DFT results

When p-type carriers in BiGa2S4 (space group P4/nnc, No. 126) is calculated with HSE06 with spin–orbit coupling, the Seebeck coefficient at 600 K (doping 1e+18 per cm³) is 727 μV/K, the Seebeck coefficient at 600 K (doping 1e+19 per cm³) is 529 μV/K, the Seebeck coefficient at 600 K (doping 1e+20 per cm³) is 332 μV/K and the Seebeck coefficient at 600 K (doping 1e+21 per cm³) is 143 μV/K.

We ran HSE06 with spin–orbit coupling on p-type carriers in Sr(ClO4)2·4H2O (space group P-1, No. 2) (remark: The holes are so heavy that they may hop rather than move in bands, which the calculation assumes) and found that its Seebeck coefficient at 600 K (doping 1e+18 per cm³) is 857 μV/K, its Seebeck coefficient at 600 K (doping 1e+19 per cm³) is 659 μV/K, its Seebeck coefficient at 600 K (doping 1e+20 per cm³) is 460 μV/K and its Seebeck coefficient at 600 K (doping 1e+21 per cm³) is 263 μV/K.

We ran r2SCAN with spin–orbit coupling on electrons in the conduction band of TlBa2SbO6 (space group Fm-3m, No. 225) (remark: The undoped crystal's own electrons and holes change the coefficient by 10 μV/K or more up to 10¹⁹ per cm³ at 600 K and up to 10¹⁹ at 900 K, and the second set's often at heavier doping and lower temperature too. Those values hang on the gap, and on giving electrons and holes the same relaxation time. r2SCAN usually makes a gap too narrow. HSE06 gives these bands a gap of 1.10 eV) and found that its Seebeck coefficient at 600 K (doping 1e+18 per cm³) is -136 μV/K, its Seebeck coefficient at 600 K (doping 1e+19 per cm³) is -124 μV/K and its Seebeck coefficient at 600 K (doping 1e+20 per cm³) is -44 μV/K.

We ran HSE06 with spin–orbit coupling on p-type carriers in sylvanite AgAuTe4 and found that its Seebeck coefficient at 600 K (doping 1e+18 per cm³) is -6 μV/K, its Seebeck coefficient at 600 K (doping 1e+19 per cm³) is 89 μV/K, its Seebeck coefficient at 600 K (doping 1e+20 per cm³) is 169 μV/K and its Seebeck coefficient at 600 K (doping 1e+21 per cm³) is 74 μV/K.